the gas-phase reaction Zn(allyl)Me → ZnMe + allyl was studied in a collision-limit estimate on CCSD(T)//PBE0-D3(BJ) (remark: not checked against measurements; the program warned about an electronic state), where its common logarithm of an upper bound on the high-pressure-limit rate constant in s⁻¹ at 200 °C equals -11.0, its common logarithm of an upper bound on the high-pressure-limit rate constant in s⁻¹ at 300 °C equals -6.0 and its common logarithm of an upper bound on the high-pressure-limit rate constant in s⁻¹ at 400 °C equals -2.5.
the gas-phase ion-pair formation e⁻ + TaMeCl4 → TaMeCl3⁺ + Cl⁻ + e⁻ was studied in ωB97M-V//ωB97X-D3(BJ) (remark: not checked against measurements), where its thermodynamic threshold energy at 0 K equals 7.06 eV.
Within ωB97M-V//ωB97X-D3(BJ), the gas-phase dissociative electron attachment e⁻ + CoCl2(NH2) → CoCl(NH2)⁻ + Cl (remark: not checked against measurements) is found to have a thermodynamic threshold energy at 0 K of 0.39 eV.
A Mo atom (bonded to 5 C, and to 4 Ru of the surface) of intact adsorbed Mo(C6H6)2 on bare Ru(0001) slab (0.99 nm⁻² coverage) was studied in PBEsol ΔSCF on r2SCAN+rVV10 geometries (remark: its lab check passed, but had no case like this; partly dissociated, with a bond stretched by over 18%; its calibration, in a metal, may not carry over; at best metastable, as a reacted form is lower; less sure for a transition metal in a compound), where its binding energy Eb of the molybdenum 3d5/2 level with respect to the Fermi energy after calibration to one experimental line equals 227.80 eV.
orthorhombic antipolar Hf0.5Zr0.5O2 (space group No. 61, Pbca) containing yttrium on 3.12% and tantalum on 3.12% of its cation sites (zero pressure, one Hf15Zr15YTaO64 SQS) was studied in LDA (remark: not checked against measurements), where its energy difference from the polar Pca2_1 phase, E − E(Pca2_1) equals -16.3 meV per formula unit.
polar orthorhombic (Pca21) HfO2 with La on 6.25% of the cation sites, Y on 6.25% of the cation sites and compensating vacancies on 3.12% of the O sites (stress-free, one quasi-random Hf28La2Y2O62 cell, lowest unconstrained path found for polarization reversal in 32 formula units) was studied in r2SCAN (remark: not checked against measurements), where its ferroelectric switching barrier equals 10.3 meV per formula unit.
The reaction O-H* + Ru(EtCp)2 → O-Ru(EtCp)* + EtCpH (Ru(EtCp)2 = bis(ethylcyclopentadienyl)ruthenium) at a full inhibitor layer of acetylacetone (enol) (bound by Hacac + OH* → C5H7O2* + H2O; 2.8 per nm²), less one molecule per cell, on native cobalt oxide, modelled as wurtzite CoO(0001) with 5.7 bridging OH/nm² (surface cell area 1.40 nm², p = 10 Pa) was studied in transition-state theory on r2SCAN+rVV10 (remark: not checked against measurements; an unconfirmed saddle; other bonds change too; with estimated vibrations), where its log10 of the first-order pre-exponential factor for reaction of the adsorbed species in s⁻¹ at 250 °C equals 13.3 and its log10 k_fwd (k_fwd in s⁻¹, adsorbed reactant) at 250 °C equals -14.6.
Within PBEsol, a cluster of 5 Ni atoms on the clean (100) surface of distorted cubic TaN (lowest-energy 3D or upright configuration) (remark: a soft, vacancy-free slab, unlike the real crystal) is found to have a shortest Ni-Ni bond length in the cluster of 2.31 angstrom, a distance to the nearest surface N atom of 1.84 angstrom, a net Bader charge of the cluster of -0.45 e, a Hirshfeld-partitioned net spin moment on the supported cluster of 0.0 Bohr magnetons and a cluster–substrate binding energy excluding the relaxation of the detached cluster (positive = bound) of 10.11 eV.